First-principles data

Within r2SCAN meta-GGA, Ba3Sn3Si2O13 in P-62m is found to have a net moment of 0.00 μB/atom. Within r2SCAN meta-GGA, Mg2Ti9Co2I5 in P-4m2 (remark: the magnetic order is undecided) is found to have a net moment of 0.08 μB/atom. Within HSE06 hybrid DFT, GaN3 in C2/c is found to have a net moment of 0.00 μB/atom. Within r2SCAN meta-GGA, lutetium tetraboride in P4/mbm is found to have a net moment of 0.00 μB/atom.